{"formula": "monolayer MoS2", "xc": "r2SCAN+rVV10", "remark": "a thin slab's edges, which may be those of its other face", "valence band maximum relative to the vacuum level [eV]": -6.16, "conduction band minimum relative to the vacuum level [eV]": -4.39}
{"formula": "bare InP(110)", "xc": "r2SCAN+rVV10", "remark": "a thin slab's edges, which may be those of its other face", "absolute VBM position (vacuum level = 0) [eV]": -5.42, "conduction band minimum relative to the vacuum level [eV]": -4.08}
{"formula": "α-cristobalite SiO2(101) with 4.9 Si-H per nm²", "xc": "HSE06//r2SCAN+rVV10", "remark": "a thin slab's edges, which may be those of its other face", "absolute VBM position (vacuum level = 0) [eV]": -8.93}
{"formula": "Si(111), with one Cl on each top Si atom", "xc": "r2SCAN+rVV10", "remark": "a thin slab's edges, which may be those of its other face", "valence band maximum relative to the vacuum level [eV]": -5.93, "conduction band minimum relative to the vacuum level [eV]": -4.74}
{"formula": "Ge(100)-(2×1), with one Cl on each dimer atom", "xc": "HSE06//r2SCAN+rVV10", "remark": "a thin slab's edges, which may be those of its other face", "absolute VBM position (vacuum level = 0) [eV]": -6.64, "conduction band minimum relative to the vacuum level [eV]": -4.96}